Simulation summary

Q: What does r²SCAN give for Co$_{7}$Fe (Im-3m)?
A: The net spin moment is 2.04 Bohr magnetons per atom.

Q: What does r²SCAN give for CoMgZn (P4$_{1}$22)?
A: The net spin moment is 0.00 Bohr magnetons per atom.

Task: estimate the r²SCAN+rVV10 result for ordered Cd$_{0.5}$Zn$_{0.5}$Te (I-42d).
Answer: net spin moment 0.00 Bohr magnetons per atom

Q: What does vdW-DF-cx give for BeSb$_{2}$Sn (I-42d)?
A: The net spin moment is 0.00 Bohr magnetons per atom.

Task: estimate the r²SCAN+U result for BaNd$_{2}$NiO$_{5}$ (Immm) (remark: 4f moments left out).
Answer: net spin moment 0.00 Bohr magnetons per atom

Task: estimate the r²SCAN result for chalcopyrite BeSiN2 (I-42d).
Answer: net spin moment 0.00 Bohr magnetons per atom

Q: What does r²SCAN give for As$_{4}$Hf$_{3}$Ni$_{4}$ (Pm)?
A: The net spin moment is 0.00 Bohr magnetons per atom.

Q: What does r²SCAN give for B1 scandium arsenide?
A: The net spin moment is 0.00 Bohr magnetons per atom.

Task: estimate the r²SCAN result for CaY2Se2S2 (P2/m).
Answer: net spin moment 0.00 Bohr magnetons per atom

Q: What does r²SCAN+rVV10 give for silver metasilicate (P2$_{1}$2$_{1}$2$_{1}$)?
A: The net spin moment is 0.00 Bohr magnetons per atom.

Task: estimate the r²SCAN+U+rVV10 result for CrReOF$_{5}$·4H$_{2}$O (P2$_{1}$) (remark: the magnetic order is undecided).
Answer: net spin moment 0.20 Bohr magnetons per atom

Q: What does PBEsol give for NTaZr (P4/nmm)?
A: The net spin moment is 0.00 Bohr magnetons per atom.